DFT results

formula; system; method; remark; bonded O–H distance [Å]; bonded O–Si distance [Å]; interatomic distance of the O-Fe bond (substrate to adsorbate) [Å]
hydroxylated α-cristobalite SiO2(101) (single silanols, 4.9 OH/nm²); "surface O atom (bonded to H and Si, and to Fe of the adsorbate; level with the adsorbate-free surface's top heavy atom) beside the adsorbed product of the step O-H* + Fe(iPr-amd)2 → O-Fe(iPr-amd)* + HiPr-amd (iPr-amd = N,N'-diisopropylacetamidinato), 0.61 nm⁻² coverage"; r²SCAN+rVV10; the product may have lower forms; 0.97; 1.65; 2.26